Compound & Space group & Case & Functional & Volume occupied by a single inserted Se atom [Å³] & Change in the cell's net magnetic moment due to a single selenium interstitial [μ_B] \\
\hline
Cu2AgSbTe4 & I-42m, #121 & Se at an interstitial site & r²SCAN+rVV10 & 25.0 & 0.00 \\